DFT results

Within LDA, rutile TiO2 with 2 Ga for Ti and 1 O vacancy in 8 formula units (lowest arrangement found, (110) film clamped to the lattice of SnO2, space group P1, the ideal rutile cell's axes a ≤ b) (remark: not checked against measurements; for one orientation of the dopants; the cell is polar, so this may be a frozen ferroelectric's response; undoped rutile TiO2 comes out much too soft; includes local shifts around the defects) is found to have a P_ion (formal charges) of 27.2 μC/cm².
perovskite-type CaTiO3 co-doped on the O sublattice with 1 N and 1 F per 8 formula units (lowest arrangement found, stress-free, space group P1, pseudocubic axes a ≤ b ≤ c) was studied in GGA-PBEsol (remark: not checked against measurements; functionals disagree on how polar it is; the cell is polar, so this may be a frozen ferroelectric's response; includes local shifts around the defects), where its P_ion (formal charges) equals 7.5 μC/cm².
Within LDA, rutile-structured TiO2 with Er-for-Ti and F-for-O substitutions (1 and 1, respectively, per 8-f.u. supercell) (lowest arrangement found, stress-free, space group Cm, the ideal rutile cell's axes a ≤ b) (remark: not checked against measurements; the cell is polar, so this may be a frozen ferroelectric's response; undoped rutile TiO2 comes out much too soft; includes local shifts around the defects) is found to have a P_ion (formal charges) of 1.1 μC/cm².
Within GGA-PBEsol, anatase-phase TiO2 with tungsten substituting for 2 of the titanium atoms and 1 titanium vacancy in 8 formula units (lowest arrangement found, stress-free, space group P2, the ideal anatase cell's axes a ≤ b) (remark: not checked against measurements; the cell is polar, so this may be a frozen ferroelectric's response; includes local shifts around the defects) is found to have a P_ion (formal charges) of 5.5 μC/cm².
Within LDA, perovskite-type CaTiO3 co-doped on the Ti sublattice with 1 Y and 1 Nb per 8 formula units (lowest arrangement found, stress-free, space group P1, pseudocubic axes a ≤ b ≤ c) (remark: not checked against measurements; the cell is polar, so this may be a frozen ferroelectric's response; includes local shifts around the defects) is found to have a P_ion (formal charges) of 4.5 μC/cm².
Within GGA-PBEsol, Sr-site-substituted SrTiO3 in the perovskite structure (1 Ba per 8 f.u.) (stress-free, space group R3, pseudocubic axes a ≤ b ≤ c) (remark: not checked against measurements; functionals disagree on how polar it is; the cell is polar, so this may be a frozen ferroelectric's response; its symmetry isn't settled; omits the quantum motion that keeps real SrTiO3 non-polar; includes local shifts around the defects) is found to have a P_ion (formal charges) of 14.9 μC/cm².
Within LDA, Ge-doped rutile TiO2 (1 Ge replacing Ti in 8 formula units) ((110) film clamped to the lattice of IrO2, space group Cm, the ideal rutile cell's axes a ≤ b) (remark: not checked against measurements; for one orientation of the dopants; the cell is polar, so this may be a frozen ferroelectric's response; undoped rutile TiO2 comes out much too soft; includes local shifts around the defects) is found to have a P_ion (formal charges) of 28.2 μC/cm².
Sr-site-substituted SrTiO3 in the perovskite structure (4 Ca per 8 f.u.) (one quasi-random cell, (001) film at +3% biaxial strain, space group Pm, pseudocubic axes a ≤ b) was studied in GGA-PBEsol (remark: not checked against measurements; the perovskite cell's tilts and polarity may come from its cation order; for one orientation of the dopants; the cell is polar, so this may be a frozen ferroelectric's response; omits the quantum motion that keeps real SrTiO3 non-polar; includes local shifts around the defects), where its P_ion (formal charges) equals 42.0 μC/cm².
rutile TiO2 with 2 Al for Ti and 1 O vacancy in 8 formula units (lowest arrangement found, (101) film clamped to the lattice of SnO2, space group P1, the ideal rutile cell's axes) was studied in r2SCAN+rVV10 (remark: not checked against measurements; the cell is polar, so this may be a frozen ferroelectric's response; undoped rutile TiO2 comes out much too soft; includes local shifts around the defects), where its P_ion (formal charges) equals 21.6 μC/cm².
Within GGA-PBEsol, Ti-site-substituted SrTiO3 in the perovskite structure (3 Sn per 8 f.u.) (one quasi-random cell, stress-free, space group P1, pseudocubic axes a ≤ b ≤ c) (remark: not checked against measurements; functionals disagree on how polar it is; the cell is polar, so this may be a frozen ferroelectric's response; omits the quantum motion that keeps real SrTiO3 non-polar; includes local shifts around the defects) is found to have a P_ion (formal charges) of 8.8 μC/cm².
Within GGA-PBEsol, Al-doped rutile TiO2 with 2 Al replacing Ti and 1 O vacancy per 8 formula units (lowest arrangement found, (101) film clamped to the lattice of MoO2, space group P1, the ideal rutile cell's axes) (remark: not checked against measurements; the cell is polar, so this may be a frozen ferroelectric's response; undoped rutile TiO2 comes out much too soft; includes local shifts around the defects) is found to have a P_ion (formal charges) of 21.5 μC/cm².
(Al, Ta) co-doped rutile TiO2 with 1 Al and 1 Ta on Ti sites in 8 formula units (lowest arrangement found, (001) film at +2% biaxial strain, space group Cm, the ideal rutile cell's axes a ≤ b) was studied in r2SCAN+rVV10 (remark: not checked against measurements; the cell is polar, so this may be a frozen ferroelectric's response; undoped rutile TiO2 comes out much too soft; includes local shifts around the defects), where its P_ion (formal charges) equals 5.9 μC/cm².
Within LDA, perovskite SrTiO3 with 2 Ba for Sr in 8 formula units (one quasi-random cell, stress-free, space group Cm, pseudocubic axes a ≤ b ≤ c) (remark: not checked against measurements; the cell is polar, so this may be a frozen ferroelectric's response; its symmetry isn't settled; omits the quantum motion that keeps real SrTiO3 non-polar; includes local shifts around the defects) is found to have a P_ion (formal charges) of 9.3 μC/cm².
Within GGA-PBEsol, rutile TiO2 with 1 Mg for Ti and 1 O vacancy in 8 formula units (lowest arrangement found, (001) film at 0% biaxial strain, space group Cm, the ideal rutile cell's axes a ≤ b) (remark: not checked against measurements; the cell is polar, so this may be a frozen ferroelectric's response; undoped rutile TiO2 comes out much too soft; includes local shifts around the defects) is found to have a P_ion (formal charges) of 16.1 μC/cm².
anatase TiO2 with 1 Be_Ti + 1 Be_i per 8 f.u. (lowest arrangement found, stress-free, space group P1, the ideal anatase cell's axes a ≤ b) was studied in r2SCAN+rVV10 (remark: not checked against measurements; the cell is polar, so this may be a frozen ferroelectric's response; includes local shifts around the defects), where its P_ion (formal charges) equals 19.0 μC/cm².
the 8-formula-unit anatase TiO2 supercell with 1 Ce substituted for Ti (stress-free, space group Cm, the ideal anatase cell's axes a ≤ b) was studied in GGA-PBEsol (remark: not checked against measurements; functionals give different space groups; the cell is polar, so this may be a frozen ferroelectric's response; includes local shifts around the defects), where its P_ion (formal charges) equals 7.9 μC/cm².